First-principles data

GFN1-xTB (tight binding) gives GeSi3 [R3m] (-0.8% (0001) biaxial strain) a computed band gap of 0.27 eV.
WC gives MgHfN2 [I4_1/amd] a computed band gap of 0.79 eV.
LAK gives ScPdAuZn [F-43m] a computed band gap of 0.00 eV.
DD-r2SCANH predicts that BaCu2HfSe4 [I222] has a computed band gap of 2.50 eV.
HSE06 predicts that Cs2CuAgPo2 [P-4m2] has a computed band gap of 0.99 eV.
GW (G₀W₀@PBEsol) predicts that Cd3ZnTe4 [P-4m2] has a computed band gap of 1.42 eV.
r²SCAN gives Lu2Ti2O7 (lutetium titanate) [C2/m] a computed band gap of 4.13 eV.
WC predicts that Sr2CuO2Cl [R-3m] has a computed band gap of 2.30 eV.